DFT-HSE06 gives a single-atom Au adsorbate on free-standing puckered GeS monolayer (remark: not checked against measurements) a binding energy of the free neutral atom to the sheet (positive if bound) of 1.27 eV. rev-vdW-DF2 predicts that an ordered monolayer of the carboxylic acid C9H18O2 (R-COOH → RCOO* + ½ H2, R = octyl) on clean Cu(100) (5.26 molecules per nm², 2 per cell) (remark: this kind of calculation missed its lab check; such changes were mostly too negative) has a change in work function after coating (Δφ) of -0.82 eV. r2SCAN+rVV10 gives wurtzite AlN with 8.33% Gd on the cation sublattice ((0001) film at -2% biaxial strain, one quasi-random Al44Gd4N48 cell) an average Bader charge of Al of 2.50 e, an average Bader charge of Gd of 1.85 e and an average Bader charge of N of -2.44 e. DFT-PBEsol predicts that wurtzite Al0.75Sc0.25N with 8.33% Y on the cation sublattice ((0001) film at +2% biaxial strain, one quasi-random Al32Sc12Y4N48 cell) (remark: not checked against measurements) has a static dielectric constant perpendicular to c at fixed strain of 10.57 and a static dielectric constant along c at fixed strain of 16.17. HSE06 ΔSCF on r2SCAN+rVV10 geometries gives an N atom (in C8H25N4Sn; bonded to 2 C and Sn, and to Ga of the surface) of reacted Sn(NMe2)4 (turned into C8H25N4Sn (with H from the slab, on Ga and O)) on amorphous InGaZnO4 with a surface OH density of 6.9 nm⁻² (coverage 0.86 per nm²) (remark: not checked against measurements; one small patch, and a learned potential made the glass; the surface is metastable, as it has a lower form; other products may be lower) a N 1s binding energy shift with respect to N bound to 2 C and one Sn in gas-phase TDMASn of 0.65 eV. optB88-vdW//rev-vdW-DF2 predicts that Si* + MoF5* → SiF* + MoF4* on Si-terminated tetragonal MoSi2(112) (remark: the same calculation in rev-vdW-DF2 missed its lab check; further bonds break past the saddle) has a transition-state energy relative to the separately adsorbed reactants of 0.57 eV. r2SCAN + transition-state theory predicts that O-vacancy defect in a-In-Ga-Zn-O of metal composition In:Ga:Zn = 3:1:2 (atomic) (168-atom sample no. 2) (remark: a learned potential made the glass; not checked against measurements) has an activation energy of the defect diffusion coefficient, charge +2, 100–400 °C of 1.53 eV and a log10 D_0 (cm²/s), q = +2, 100–400 °C of -2.0. DD-PBE0 on HSE06 geometries gives a Si atom occupying a Zr lattice site (Si_{Zr}) in baddeleyite (zirconia) (charge +1, spin 1/2, about C1 symmetry) a total spin population on the O atoms of 1.03 electrons, a total spin population on the Si atoms of 0.00 electrons and a total spin population on the Zr atoms of -0.03 electrons. HISS gives N occupying the oxygen site in amorphous 2:2:1 In-Ga-Zn oxide (at an O site originally bonded to Ga at 1.93 Å, In at 2.09 Å, Zn at 2.15 Å, In at 2.15 Å) (remark: a learned potential made the glass; not checked against measurements, and a related check on crystals missed; one site in one model) a charge-state transition level (+/−) under the CBM of 1.15 eV and a charge-state transition level (+/−) referenced to the VBM of 2.27 eV. ωB97M-V//r2SCAN+rVV10 predicts that iPrOH adsorbed on hydroxylated wurtzite ZnO(10-10), with 3.0 terminal OH, 3.0 bridging OH and 3.0 H2O per nm² (coverage 0.75 per nm², intact) (remark: not checked against measurements) has an adsorbate binding energy E_b (more negative = stronger binding) of -0.79 eV. HSE06-D3(BJ)//r2SCAN+rVV10 predicts that the reaction O-H* + Mo(MeCp)(CO)2(NO) → O-Mo(CO)2(NO)* + MeCpH (Mo(MeCp)(CO)2(NO) = dicarbonyl(methylcyclopentadienyl)(nitrosyl)molybdenum) at a full inhibitor layer of bis(dimethylamino)dimethylsilane (bound by SiMe2(NMe2)2 + H* → SiC4H12N* + C2H7N; 1.8 per nm²), less one molecule per cell, on OH-terminated amorphous Al2O3 (7.2 OH nm⁻²) (1.11 nm² cell) (remark: not checked against measurements; one patch of a glass that a learned potential made; the slab has a lower form) has an apparent barrier (transition state vs. separated reactants) of 0.48 eV, an activation barrier relative to the adsorbed state of 1.57 eV, an E_TS(inhibited) − E_TS(uninhibited), each at its best site of 0.27 eV, a reaction energy from the separated reactants to the adsorbed products of 0.19 eV and a reaction energy from the separated reactants to the separated products of 0.72 eV. DFT-r2SCAN predicts that wurtzite AlN with Zn on 16.7% of the cation sites and Ti on 16.7% of the cation sites ((0001) film at 0% biaxial strain, one quasi-random Al32Zn8Ti8N48 cell) (remark: not checked against measurements) has a unit-cell parameter a of 3.168 Å and a c of 5.039 Å. rev-vdW-DF2 predicts that 1H-NbS2 monolayer, free-standing, with one top-side S point vacancy and one Rh atom (where it lands from above) has a QTAIM charge of Rh of -0.45 e, a μ_Rh (Hirshfeld) of 0.00 μ_B, a M_tot of 0 μ_B and a shortest rhodium–niobium distance of 2.50 Å. scalar-relativistic Hartree-Fock gives an isolated neutral Ca–Ge atom pair (lowest electronic state found, head-on collision, by centre-of-mass energy) (remark: not checked against measurements) a r_min at 1 eV of 2.205 Å, a r_min at 3 eV of 2.037 Å, a r_min at 10 eV of 1.678 Å, a r_min at 30 eV of 1.340 Å, a r_min at 100 eV of 1.028 Å and a r_min at 300 eV of 0.754 Å. DFT-r2SCAN gives tetragonal (P42/nmc) ZrO2 with Gd on 12.5% of the cation sites, Si on 6.25% of the cation sites and compensating vacancies on 3.12% of the O sites (stress-free, one quasi-random Zr26Gd4Si2O62 cell) (remark: not checked against measurements; the tetragonal cell is distorted, and is tetragonal only on average) a short lattice constant of the pseudocubic cell of 5.115 Å, a second-longest pseudocubic lattice parameter of 5.170 Å and a max(a_pc, b_pc, c_pc) of 5.171 Å. ωB97M-V//ωB97X-D3(BJ) predicts that the ZrCl3⁻ + GeH3 channel of dissociative attachment to Zr(GeH3)Cl3 in the gas phase (remark: not checked against measurements; a ground state's spin is unsure) has a thermochemical reaction threshold ΔE(0 K) of 0.85 eV.